Calculated properties

crystal & symmetry & case & theory & remark & result \\
\hline
B2 AuMg & Pm$\bar{3}$m & (110) top surface, current in that plane and perpendicular to [001], single crystal with fully diffuse surfaces & r2SCAN + a Boltzmann size-effect model & not checked against measurements; its bulk resistivity comes from a calculation that missed its lab check & thin-film resistivity at 295 K and 5 nm thickness 15.3 micro-ohm cm; thin-film resistivity at 295 K and 10 nm thickness 10.7 micro-ohm cm; thin-film resistivity at 295 K and 20 nm thickness 8.14 micro-ohm cm \\
ScRh3 & Pm-3m & (001) top surface, current along [100], single crystal with fully diffuse surfaces & r2SCAN + a Boltzmann size-effect model & not checked against measurements; its bulk resistivity comes from a calculation that missed its lab check & thin-film resistivity at 295 K and 5 nm thickness 22.9 micro-ohm cm; thin-film resistivity at 295 K and 10 nm thickness 18.5 micro-ohm cm; thin-film resistivity at 295 K and 20 nm thickness 16.2 micro-ohm cm \\
rhombohedral Cu$_{2}$GaSr & R$\bar{3}$m & (10-11) top surface, current in that plane and perpendicular to [-12-10], single crystal with fully diffuse surfaces & r2SCAN + a Boltzmann size-effect model & not checked against measurements; its bulk resistivity comes from a calculation that missed its lab check & thin-film resistivity at 295 K and 5 nm thickness 138 micro-ohm cm; thin-film resistivity at 295 K and 10 nm thickness 111 micro-ohm cm; thin-film resistivity at 295 K and 20 nm thickness 94.4 micro-ohm cm \\
tetragonal BeTa$_{2}$ & I4/mcm & (111) top surface, current along [10-1], single crystal with fully diffuse surfaces & r2SCAN + a Boltzmann size-effect model & not checked against measurements; its bulk resistivity comes from a calculation that missed its lab check & thin-film resistivity at 295 K and 5 nm thickness 43.9 micro-ohm cm; thin-film resistivity at 295 K and 10 nm thickness 37.0 micro-ohm cm; thin-film resistivity at 295 K and 20 nm thickness 33.7 micro-ohm cm \\
D022 vanadium trialuminide & - & (101) top surface, current along [010], single crystal with fully diffuse surfaces, D022 structure & r2SCAN + a Boltzmann size-effect model & not checked against measurements; its bulk resistivity comes from a calculation that missed its lab check & thin-film resistivity at 295 K and 5 nm thickness 158 micro-ohm cm; thin-film resistivity at 295 K and 10 nm thickness 105 micro-ohm cm; thin-film resistivity at 295 K and 20 nm thickness 74.9 micro-ohm cm \\
alpha-NbPd$_{3}$ & - & (111) top surface, current in that plane and perpendicular to [1-10], single crystal with fully diffuse surfaces & r2SCAN + a Boltzmann size-effect model & not checked against measurements; its bulk resistivity comes from a calculation that missed its lab check & thin-film resistivity at 295 K and 5 nm thickness 40.7 micro-ohm cm; thin-film resistivity at 295 K and 10 nm thickness 30.0 micro-ohm cm; thin-film resistivity at 295 K and 20 nm thickness 24.1 micro-ohm cm \\
hexagonal CaCu$_{5}$ & P6/mmm & (11-20) top surface, current along [0001], single crystal with fully diffuse surfaces & r2SCAN + a Boltzmann size-effect model & not checked against measurements; its bulk resistivity comes from a calculation that missed its lab check & thin-film resistivity at 295 K and 5 nm thickness 8.81 micro-ohm cm; thin-film resistivity at 295 K and 10 nm thickness 6.35 micro-ohm cm; thin-film resistivity at 295 K and 20 nm thickness 5.05 micro-ohm cm \\
PtIn2 & Fm-3m & averaged over orientations, single crystal with fully diffuse surfaces & r2SCAN + a Boltzmann size-effect model & not checked against measurements; its bulk resistivity comes from a calculation that missed its lab check & thin-film resistivity at 295 K and 5 nm thickness 14.3 micro-ohm cm; thin-film resistivity at 295 K and 10 nm thickness 10.2 micro-ohm cm; thin-film resistivity at 295 K and 20 nm thickness 7.93 micro-ohm cm; thin-film resistivity at 295 K and 50 nm thickness 6.51 micro-ohm cm \\
Ti5Si3 & P63/mcm & (10-10) top surface, current along [0001], single crystal with fully diffuse surfaces & r2SCAN + a Boltzmann size-effect model & not checked against measurements; its bulk resistivity comes from a calculation that missed its lab check & thin-film resistivity at 295 K and 5 nm thickness 37.1 micro-ohm cm; thin-film resistivity at 295 K and 10 nm thickness 33.7 micro-ohm cm; thin-film resistivity at 295 K and 20 nm thickness 32.0 micro-ohm cm \\
tetragonal Ni$_{2}$Si$_{2}$Y & I4/mmm & (101) top surface, current in that plane and perpendicular to [010], single crystal with fully diffuse surfaces & r2SCAN + a Boltzmann size-effect model & not checked against measurements; its bulk resistivity comes from a calculation that missed its lab check & thin-film resistivity at 295 K and 5 nm thickness 21.8 micro-ohm cm; thin-film resistivity at 295 K and 10 nm thickness 17.3 micro-ohm cm; thin-film resistivity at 295 K and 20 nm thickness 15.1 micro-ohm cm \\
CaNiN & P42/mmc & averaged over orientations, single crystal with fully diffuse surfaces & RPBE + a Boltzmann size-effect model & not checked against measurements; its bulk resistivity comes from a calculation that missed its lab check & thin-film resistivity at 295 K and 5 nm thickness 216 micro-ohm cm; thin-film resistivity at 295 K and 10 nm thickness 136 micro-ohm cm; thin-film resistivity at 295 K and 20 nm thickness 91.6 micro-ohm cm; thin-film resistivity at 295 K and 50 nm thickness 62.2 micro-ohm cm \\
orthorhombic B$_{3}$Nb$_{2}$ & Cmcm & averaged over orientations, single crystal with fully diffuse surfaces & PBEsol + a Boltzmann size-effect model & not checked against measurements; its bulk resistivity comes from a calculation that missed its lab check & thin-film resistivity at 295 K and 5 nm thickness 21.9 micro-ohm cm; thin-film resistivity at 295 K and 10 nm thickness 16.7 micro-ohm cm; thin-film resistivity at 295 K and 20 nm thickness 13.8 micro-ohm cm; thin-film resistivity at 295 K and 50 nm thickness 12.1 micro-ohm cm \\
cubic AgLi$_{2}$Sn & F$\bar{4}$3m & averaged over orientations, single crystal with fully diffuse surfaces & r2SCAN + a Boltzmann size-effect model & not checked against measurements; its bulk resistivity comes from a calculation that missed its lab check & thin-film resistivity at 295 K and 5 nm thickness 20.2 micro-ohm cm; thin-film resistivity at 295 K and 10 nm thickness 14.8 micro-ohm cm; thin-film resistivity at 295 K and 20 nm thickness 11.9 micro-ohm cm; thin-film resistivity at 295 K and 50 nm thickness 10.1 micro-ohm cm \\
tetragonal B$_{2}$V$_{3}$ & P4/mbm & (100) top surface, current in that plane and perpendicular to [001], single crystal with fully diffuse surfaces & r2SCAN + a Boltzmann size-effect model & not checked against measurements; its bulk resistivity comes from a calculation that missed its lab check & thin-film resistivity at 295 K and 5 nm thickness 27.9 micro-ohm cm; thin-film resistivity at 295 K and 10 nm thickness 20.3 micro-ohm cm; thin-film resistivity at 295 K and 20 nm thickness 16.0 micro-ohm cm \\
orthorhombic tricopper germanide & - & (011) top surface, current in that plane and perpendicular to [100], single crystal with fully diffuse surfaces, with the a axis shorter than b & r2SCAN + a Boltzmann size-effect model & not checked against measurements; its bulk resistivity comes from a calculation that missed its lab check & thin-film resistivity at 295 K and 5 nm thickness 17.5 micro-ohm cm; thin-film resistivity at 295 K and 10 nm thickness 12.9 micro-ohm cm; thin-film resistivity at 295 K and 20 nm thickness 10.4 micro-ohm cm \\
tetragonal CaP$_{2}$Pd$_{2}$ & I4/mmm & averaged over orientations, single crystal with fully diffuse surfaces & r2SCAN+SOC + a Boltzmann size-effect model & not checked against measurements; its bulk resistivity comes from a calculation that missed its lab check & thin-film resistivity at 295 K and 5 nm thickness 40.2 micro-ohm cm; thin-film resistivity at 295 K and 10 nm thickness 32.6 micro-ohm cm; thin-film resistivity at 295 K and 20 nm thickness 28.6 micro-ohm cm; thin-film resistivity at 295 K and 50 nm thickness 26.3 micro-ohm cm \\
B2 GaRu & Pm$\bar{3}$m & averaged over orientations, single crystal with fully diffuse surfaces & PBEsol + a Boltzmann size-effect model & not checked against measurements; its bulk resistivity comes from a calculation that missed its lab check & thin-film resistivity at 295 K and 5 nm thickness 16.5 micro-ohm cm; thin-film resistivity at 295 K and 10 nm thickness 13.6 micro-ohm cm; thin-film resistivity at 295 K and 20 nm thickness 12.1 micro-ohm cm; thin-film resistivity at 295 K and 50 nm thickness 11.3 micro-ohm cm \\
tetragonal Cu$_{2}$ScSi$_{2}$ & I4/mmm & (110) top surface, current along [1-10], single crystal with fully diffuse surfaces & r2SCAN + a Boltzmann size-effect model & not checked against measurements; its bulk resistivity comes from a calculation that missed its lab check & thin-film resistivity at 295 K and 5 nm thickness 23.0 micro-ohm cm; thin-film resistivity at 295 K and 10 nm thickness 16.4 micro-ohm cm; thin-film resistivity at 295 K and 20 nm thickness 12.8 micro-ohm cm \\
β-molybdenum monoboride & Cmcm & averaged over orientations, single crystal with fully diffuse surfaces & r2SCAN + a Boltzmann size-effect model & not checked against measurements; its bulk resistivity comes from a calculation that missed its lab check & thin-film resistivity at 295 K and 5 nm thickness 20.6 micro-ohm cm; thin-film resistivity at 295 K and 10 nm thickness 16.7 micro-ohm cm; thin-film resistivity at 295 K and 20 nm thickness 14.8 micro-ohm cm; thin-film resistivity at 295 K and 50 nm thickness 13.6 micro-ohm cm \\
CsCl-type LuPd & - & (111) top surface, current in that plane and perpendicular to [10-1], single crystal with fully diffuse surfaces & r2SCAN + a Boltzmann size-effect model & not checked against measurements; its bulk resistivity comes from a calculation that missed its lab check & thin-film resistivity at 295 K and 5 nm thickness 17.8 micro-ohm cm; thin-film resistivity at 295 K and 10 nm thickness 12.7 micro-ohm cm; thin-film resistivity at 295 K and 20 nm thickness 10.1 micro-ohm cm \\
L11 PtCu & R-3m & (11-20) top surface, current in that plane and perpendicular to [1-10-1], single crystal with fully diffuse surfaces & r2SCAN + a Boltzmann size-effect model & not checked against measurements; its bulk resistivity comes from a calculation that missed its lab check & thin-film resistivity at 295 K and 5 nm thickness 8.94 micro-ohm cm; thin-film resistivity at 295 K and 10 nm thickness 6.27 micro-ohm cm; thin-film resistivity at 295 K and 20 nm thickness 4.73 micro-ohm cm \\
V₂GaC MAX phase & - & monocrystalline with (101̄0) top facet, current flow in the plane of that facet and normal to [1̄21̄0], zero surface specularity & r2SCAN + a Boltzmann size-effect model & not checked against measurements; its bulk resistivity comes from a calculation that missed its lab check & thin-film resistivity at 295 K and 5 nm thickness 62.1 micro-ohm cm; thin-film resistivity at 295 K and 10 nm thickness 52.3 micro-ohm cm; thin-film resistivity at 295 K and 20 nm thickness 47.1 micro-ohm cm \\
hexagonal Cu$_{3}$Mg$_{2}$Si & P6$_{3}$/mmc & (10-10) top surface, current in that plane and perpendicular to [-12-10], single crystal with fully diffuse surfaces & r2SCAN + a Boltzmann size-effect model & not checked against measurements; its bulk resistivity comes from a calculation that missed its lab check & thin-film resistivity at 295 K and 5 nm thickness 10.3 micro-ohm cm; thin-film resistivity at 295 K and 10 nm thickness 7.54 micro-ohm cm; thin-film resistivity at 295 K and 20 nm thickness 5.99 micro-ohm cm \\
half-Heusler CuMgSn & - & (111) top surface, current along [10-1], single crystal with fully diffuse surfaces & r2SCAN + a Boltzmann size-effect model & not checked against measurements; its bulk resistivity comes from a calculation that missed its lab check & thin-film resistivity at 295 K and 5 nm thickness 16.9 micro-ohm cm; thin-film resistivity at 295 K and 10 nm thickness 11.4 micro-ohm cm; thin-film resistivity at 295 K and 20 nm thickness 8.51 micro-ohm cm \\